Simulation summary

ε-FeSi [P2₁3], -3% (110) biaxial strain; r2SCAN; energy relative to the unstrained structure 35.06 meV per atom; average in-plane stress (tensile positive) -18.34 GPa
tetragonal Tl₂VSCl₅ [I4mm], +3% (001) biaxial strain; PBEsol; energy relative to the unstrained structure 2.670 meV per atom; average in-plane stress (tensile positive) 0.578 GPa